{"compound": "Cu(110) slab, initially bare, with Cl surface coverage of 16.7 atoms per square nanometre", "system": "surface unit cell of 0.72 nm²", "method": "r2SCAN+rVV10", "remark": "a rebuilt layer, which a real surface needn't reach; from a provisional projection", "average Cl–Cu ICOHP of added Cl bonded to 4 Cu [eV]": -1.07, "average Cl–Cu ICOBI of added Cl atoms coordinated to 4 Cu": 0.15}